Formula	Space group	Case	Functional	Remark	Result
indium gallium arsenide (InGaAs₂)	P3m1	-	r2SCAN	without LO-TO splitting	highest zone-center phonon 246 cm⁻¹
intermetallic Li₃YBi₂	P3̄m1	-	r2SCAN-L	-	density of states within about 0.2 eV of the Fermi level 0.063 states/eV per atom
rubidium chromium telluride (Rb₃CrTe₄)	I4̄3m	(001) biaxial strain, ε∥ = -1.5%, ε⊥ = 0	HSE12s	-	calculated band gap 0.00 eV
Ag2HfTeO6	R3	-	LDA	doubtful: it includes the strain energy of another functional's geometry	formation energy -1.65 eV per atom
ZrSi₃C₂Ge₂	Cm	P = 1.5 GPa	LDA	-	density of states within about 0.2 eV of the Fermi level 0.138 states/eV per atom
thallium chromium fluoride (Tl₂CrF₆)	P3̄m1	-	PBEsol	-	elastic constant C13 19.19 GPa; elastic constant C33 34.26 GPa; elastic constant C44 6.82 GPa; largest spin moment on one atom 1.733 μB; Poisson's ratio (Hill average) 0.368; longitudinal speed of sound in a polycrystal 2.418 km/s
UAgSb2	P4/nmm	-	PET-OMat-S (machine-learned potential)	-	lowest optical phonon at the zone centre (negative if imaginary) 50.74 cm⁻¹
Pb5SnSe6	P-3m1	+3% biaxial strain in the (11-20) plane	HSE06	-	volume 30.1 Å³ per atom
Ti2Pt6B	Fm-3m	-	r2SCAN	-	formation energy -0.64 eV per atom
Ba₄AsS₃	Pm3̄m	(111) biaxial strain, ε∥ = +3.6%, ε⊥ = 0	r2SCAN	-	calculated band gap 0.00 eV
Co3Ti2Si	P-3m1	-	MS1	doubtful: it includes the strain energy of another functional's geometry	formation energy -0.68 eV per atom
Ti2Ni2Zn3	C2/m	-	MACE-MPA-0 (machine-learned potential)	-	volume 14.0 Å³ per atom
Lu₂Cu₂SrPbS₆	Amm2	-	r2SCAN+rVV10	-	formation energy -1.68 eV per atom
molybdenum platinum boride (Mo₃PtB₄)	Pmmm	+0.5% [100] uniaxial strain	WC	-	density of states within about 0.2 eV of the Fermi level 0.490 states/eV per atom
CdGeO₃	R3̄c	P = 10 GPa	rSCAN	-	calculated smallest direct gap 2.207 eV
NpCuPO	P4/nmm	-	r2SCAN	-	density of states within about 0.2 eV of the Fermi level 0.419 states/eV per atom; spin polarisation near the Fermi level 89.03 %; largest spin moment on one atom 3.156 μB